First-principles data

Within r²SCAN, C on Si's site in beta-Si3N4 (space group P63/m) (net spin 0 μB at charge 0 and 1 μB at charge -1) (remark: one charge is never the lowest (negative U); from an extrapolated curve; such barriers missed their lab check, and real ones can be far lower) is found to have a classical thermal barrier for electron capture from the 1D configuration-coordinate model, starting charge state 0 of 0.07 eV, a Marcus barrier for conduction-band electron capture by the 0 charge state of 0.01 eV and a Marcus barrier for hole capture in charge state -1 of 0.49 eV. Within r2SCAN with HSE06 band edges, Ti on Al's site in MgAl2O4 spinel (space group Fd-3m) (remark: this method missed its lab check on levels) is found to have a zero-phonon line (ZPL) for hole capture at q = 0 of 4.34 eV, a relaxation energy for hole capture in charge state 0 of 1.09 eV, an avg. phonon energy (h⁺ capture at q = 0) of 81 meV, a lower bound on the electron–phonon coupling strength (Huang–Rhys S) for hole capture at defect charge 0 of 13.5, a classical energy barrier for hole capture by multiphonon emission at charge 0 of 2.41 eV and a luminescence band width at 300 K for capture of a hole by the defect with charge 0 of 0.73 eV. O$_3$* → O$_2$* + O* on Rh(211) with 7.5 × 10¹⁴ O atoms/cm² present beforehand (1.07 nm² cell) was studied in rev-vdW-DF2 (remark: this method missed its lab check on clean surfaces' barriers; a stray imaginary mode, so a lower structure may lie near; an adsorbed state may be short-lived; it may split as it lands; the layer rearranges into a higher form than its reference, and a lower one may exist; no saddle, as the path falls straight to the products; the top lies below the separated reactants or products), where its maximum energy along the proposed reaction path, relative to the adsorbed reactant equals -0.03 eV. Pt(111) with adsorbed BHF$_2$ was studied in detailed balance with unit sticking on rev-vdW-DF2 (remark: this method missed its lab check on binding energies; some starts fell apart, so it may be short-lived), where its log10 k$_{des}$(200 °C) in s⁻¹ equals 13.8, its log10 k$_{des}$(300 °C) in s⁻¹ equals 13.8 and its log10 k$_{des}$(400 °C) in s⁻¹ equals 13.7. Within r2SCAN+rVV10, isolated Mg atom on free-standing monolayer octahedral (1T) PtSe$_2$ with one Pt site vacant (at the transition state for passing through) is found to have a Δz from the sheet mid-plane (positive upward) of 2.67 Å, a QTAIM charge of Mg of 1.39 e, a d$_{min}$(Mg–Se) of 2.53 Å and a deformation energy of the sheet of 0.43 eV. The fluorine–indium complex ($\mathrm{F_{O}}$–$\mathrm{In_{Hf}}$) in monoclinic hafnium dioxide (charge +1, spin 1/2, on the O site with 3 Hf at a mean 2.08 Å, about C1 symmetry, nucleus: O with 3 Hf at 2.04 to 2.16 Å, 2.69 Å from the atom with the most spin) was studied in HSE06, where its isotropic ¹⁷O hyperfine constant A$_{iso}$ equals -12.6 MHz, its ¹⁷O anisotropic hfi parameter (A∥ − a)/2 equals -13.4 MHz, its ¹⁷O quadrupole coupling constant equals -1.55 MHz, its quadrupolar asymmetry parameter η$_Q$ equals 0.55, its spin density integrated over the atom's Voronoi cell equals 0.077 electrons and its l = 0 projected spin population in the atom's PAW sphere equals 0.002 electrons. Within rev-vdW-DF2, one Ni_N substitutional defect at 4.3 Å depth under the TiN(100) surface is found to have a signed vertical distance of Ni above the clean slab's top atoms of -4.23 Å, a Ni displacement from the ideal lattice site of 0.07 Å, a shortest Ni–Ti distance of 2.25 Å, a Bader net atomic charge Q(Ni) of -1.12 e and a largest host-lattice atomic displacement u$_{max}$ of 0.25 Å. Within r2SCAN+rVV10//rev-vdW-DF2, the reaction Zr(N(CH3)2)3Cp(g) + 39/8 [Al(CH3)2Cl]2(g) → ZrAl3(s) + 7/2 Al(CH3)2Cp(g) + 13/4 AlCl3(g) + 3 CH3NCH2(g) + 14 H2(g) (remark: this method missed its lab check, putting depositions too far uphill) is found to have an electronic energy change of the reaction, ΔE of 20.17 eV, a reaction free energy at 200 °C with each gas at 1 bar of 7.21 eV, a reaction free energy at 300 °C with each gas at 1 bar of 5.08 eV and a reaction free energy at 400 °C with each gas at 1 bar of 2.94 eV. An O atom (neighbours In at 2.03 Å (which has 5 O), In at 2.12 Å (5 O), In at 2.17 Å (5 O); 2.7 Å from the defect) at an O vacancy (charge 0; the missing O was bonded to 3 In; nearest metals In at 1.7 Å, In at 2.1 Å, In at 2.5 Å, In at 3.1 Å and In at 3.1 Å) in amorphous phase of In-Ga-Zn-O with 4:1:1 cation stoichiometry was studied in LAK ΔSCF on r2SCAN geometries (remark: not checked against measurements; a learned potential made the glass; it may ionize in a larger cell), where its O 1s XPS binding energy shift vs. the mean over O atoms in the defect-free film equals -0.48 eV. Within PBEsol ΔSCF on r2SCAN+rVV10 geometries, an N atom (in C6H14N; bonded to 2 C, and to 2 W of the surface) of the adsorbed product of the step SiH3(NiPr2) → SiH3* + NiPr2* on clean W(110) surface (coverage 0.88 per nm²) (remark: not checked against measurements; the product may have lower forms) is found to have a vacuum-referenced N 1s BE shift (adsorbate-free substrate's work function added) from the gas-phase SiH$_3$(NiPr$_2$) value for N with bonds to 2 C and Si of -0.35 eV. Within rev-vdW-DF2, RuHF$_4$ on the Al/Ru-terminated (110) surface of RuAl (remark: this method missed its lab check) is found to have a formation energy (reference species: Ru(s), HF(g), H$_2$(g)) of -1.10 eV. Within HSE06-D3(BJ)//r2SCAN+rVV10, the etch step F2(g) → F (on a further Si) + F (on the site's neighbour Ge and the site's own Si), with the surface's Ge-Si (the named bond) parted (the first reaction of F2 near the Si-Ge back bond of (*Ge)(*Si)(*SiF)SiF; Ge in place of one of the site's Si neighbours) on Si(100)(2×1) with two F atoms per dimer (one on each Si) (1.18 nm² cell) (remark: not checked against measurements) is found to have an energy of adsorption before reaction (negative = favourable) of 0.01 eV and a reaction energy from separated reactants to product of -5.53 eV. Mo(PhMe)2 adsorbed on Mo(110) precovered with 1.1 PhMe per nm² (1.75 nm² cell) was studied in rev-vdW-DF2, where its shortest interfacial C–Mo bond, adsorbate C to surface Mo equals 2.24 Å, its maximum Mo–C bond distance in the adsorbate equals 2.50 Å and its largest C-C bond length inside the adsorbate equals 1.50 Å. Within rev-vdW-DF2, a SiH$_2$Cl$_2$ adsorbate on Si-terminated Mo$_3$Si(110) bearing 7.4 Br atoms nm⁻² (1.35 nm² cell) (remark: this method missed its lab check on clean surfaces; an adsorbed state may be short-lived; it binds differently on the clean surface) is found to have an adsorption energy relative to that on the clean surface (positive = destabilized) of 1.26 eV. Within G0W0@ωB97X-D3(BJ)//ωB97X-D3(BJ), gaseous W(CO)(NO) (name: carbonyl(nitrosyl)tungsten) (remark: not checked against measurements) is found to have an ionization energy of occupied level 13, counted from the highest, degenerate levels grouped of 18.1 eV, an ionization energy of occupied level 14, counted from the highest, degenerate levels grouped of 21.4 eV, an ionization energy of occupied level 15, counted from the highest, degenerate levels grouped of 33.4 eV and an ionization energy of occupied level 16, counted from the highest, degenerate levels grouped of 34.6 eV. The tungsten–yttrium complex ($\mathrm{W_{Hf}}$–$\mathrm{Y_{Hf}}$) in ordered Hf$_{0.5}$Zr$_{0.5}$O$_2$ (space group Pc) (an ordered alloy, in its lowest form at each charge) was studied in HSE06 (remark: the supercell may bias an open shell's anisotropy; it may have changed its form; not checked against measurements), where its E$_{form}$(ε$_{biax}$ = +2%) − E$_{form}$(ε$_{biax}$ = 0), (001) plane, q = 0 equals -145 meV.